DFT results

| Formula | Symmetry | Method | Remark | Result |
|---|---|---|---|---|
| monoclinic Al$_2$GaInO$_6$ | Cm, #8 | MACE-MPA-0 (machine-learned potential) | - | G$_{VRH}$ 65.29 GPa; Hill-averaged Young's modulus 171.3 GPa; highest zone-center phonon frequency of the computed cell 717.8 cm-1; Hill-averaged Poisson ratio 0.312; longitudinal wave speed c$_L$ in a polycrystal 6.926 km/s; polycrystalline shear wave velocity 3.622 km/s |
| tetragonal HfO$_8$Si$_2$Sn | I$\bar{4}$m2, #119 | MACE-MPA-0+D3(BJ) (machine-learned potential) | - | G$_{VRH}$ 95.26 GPa; Hill-averaged Young's modulus 249.0 GPa; highest zone-center phonon frequency of the computed cell 984.6 cm-1; ΔH$_{mix}$ relative to HfSiO$_4$ (I41/amd) and SnSiO$_4$ (I41/amd) 11.14 meV/atom; Hill-averaged Poisson ratio 0.307; longitudinal wave speed c$_L$ in a polycrystal 7.457 km/s |
| La3Pd2 | R-3 | SevenNet-l3i5 (machine-learned potential) | - | G$_{VRH}$ 3.64 GPa; Hill-averaged Young's modulus 10.63 GPa; elastic tensor component C$_{11}$ 51.51 GPa; elastic tensor component C$_{12}$ 44.68 GPa; elastic tensor component C$_{13}$ 40.90 GPa; elastic tensor component C$_{33}$ 45.00 GPa |
| cubic Pb$_3$SnTe$_4$ | Pm$\bar{3}$m, #221 | DFT-PBE | - | G$_{VRH}$ 24.54 GPa; Hill-averaged Young's modulus 60.91 GPa; highest zone-center phonon frequency of the computed cell 74.01 cm-1; Hill-averaged Poisson ratio 0.241; longitudinal wave speed c$_L$ in a polycrystal 3.106 km/s; polycrystalline shear wave velocity 1.815 km/s |
| orthorhombic HfSi$_4$Ti | F222, #22 | PET-OMat-S (machine-learned potential) | - | G$_{VRH}$ 90.94 GPa; Hill-averaged Young's modulus 222.5 GPa |
| monoclinic Al$_6$AsP$_3$Sb$_2$ | C2, #5 | PET-OMat-S (machine-learned potential) | - | G$_{VRH}$ 36.60 GPa; Hill-averaged Young's modulus 92.75 GPa; highest zone-center phonon frequency of the computed cell 396.6 cm-1; ΔH$_{mix}$ relative to Al$_3$As$_2$Sb (I$\bar{4}$m2) and Al$_3$P$_2$Sb (I$\bar{4}$m2) 1.374 meV/atom; Hill-averaged Poisson ratio 0.267; Vickers hardness (empirical model) 5.526 GPa |
| monoclinic Ge$_4$MnTa | C2/m, #12 | PET-OMat-S (machine-learned potential) | - | G$_{VRH}$ 85.29 GPa; Hill-averaged Young's modulus 199.3 GPa |
| rhombohedral AlGaLa$_2$O$_6$ | R$\bar{3}$, #148 | MACE-MPA-0 (machine-learned potential) | doubtful: the cell is unstable against strain in DFT | G$_{VRH}$ 91.69 GPa; Hill-averaged Young's modulus 235.2 GPa; elastic tensor component C$_{11}$ 312.4 GPa; elastic tensor component C$_{12}$ 132.0 GPa; elastic tensor component C$_{13}$ 100.4 GPa; elastic tensor component C$_{33}$ 332.0 GPa |
| GaScO3 | R32 | MACE-MPA-0 (machine-learned potential) | - | G$_{VRH}$ 76.43 GPa; Hill-averaged Young's modulus 200.5 GPa; elastic tensor component C$_{11}$ 305.0 GPa; elastic tensor component C$_{12}$ 140.8 GPa; elastic tensor component C$_{13}$ 112.1 GPa; elastic tensor component C$_{33}$ 264.7 GPa |
| Co5NiCu2 | P2/m | PET-OMat-S (machine-learned potential) | - | G$_{VRH}$ 80.75 GPa; Hill-averaged Young's modulus 211.2 GPa; highest zone-center phonon frequency of the computed cell 279.5 cm-1; ΔH$_{mix}$ relative to Ni$_3$Cu (R$\bar{3}$m) and Co$_3$Cu (R$\bar{3}$m) 7.887 meV/atom |
| rhombohedral CoNiSi$_3$V | R3m, #160 | DFT-PBEsol | - | G$_{VRH}$ 96.49 GPa; Hill-averaged Young's modulus 248.7 GPa; elastic tensor component C$_{11}$ 339.8 GPa; elastic tensor component C$_{12}$ 135.5 GPa; elastic tensor component C$_{13}$ 115.7 GPa |
| orthorhombic NbSi$_2$Ti | Immm, #71 | PET-OMat-S (machine-learned potential) | - | G$_{VRH}$ 68.97 GPa; Hill-averaged Young's modulus 179.7 GPa |
| MgCdAl2In2S8 | Imm2 | PET-OMAD-S (machine-learned potential) | - | G$_{VRH}$ 26.68 GPa; Hill-averaged Young's modulus 71.42 GPa; highest zone-center phonon frequency of the computed cell 383.8 cm-1; ΔH$_{mix}$ relative to MgCdIn$_4$S$_8$ (F$\bar{4}$3m) and MgCdAl$_4$S$_8$ (F$\bar{4}$3m) 13.82 meV/atom; Hill-averaged Poisson ratio 0.339; longitudinal wave speed c$_L$ in a polycrystal 5.309 km/s |
| HfZr2N3 | Immm | PET-OMat-S (machine-learned potential) | - | G$_{VRH}$ 131.0 GPa; Hill-averaged Young's modulus 332.8 GPa; Hill-averaged Poisson ratio 0.270; longitudinal wave speed c$_L$ in a polycrystal 6.684 km/s; polycrystalline shear wave velocity 3.751 km/s; θ$_D$^el 543.2 K |
| monoclinic Ge$_5$SSe$_2$Te$_2$ | Cm, #8 | MACE-MPA-0 (machine-learned potential) | - | G$_{VRH}$ 11.62 GPa; Hill-averaged Young's modulus 30.79 GPa; Hill-averaged Poisson ratio 0.325; longitudinal wave speed c$_L$ in a polycrystal 2.906 km/s; polycrystalline shear wave velocity 1.479 km/s; θ$_D$^el 168.2 K |
| monoclinic NbO$_8$TaTi$_2$ | C2/m, #12 | MACE-MPA-0 (machine-learned potential) | - | G$_{VRH}$ 78.54 GPa; Hill-averaged Young's modulus 207.8 GPa; highest zone-center phonon frequency of the computed cell 610.7 cm-1; Hill-averaged Poisson ratio 0.323; longitudinal wave speed c$_L$ in a polycrystal 7.080 km/s; polycrystalline shear wave velocity 3.619 km/s |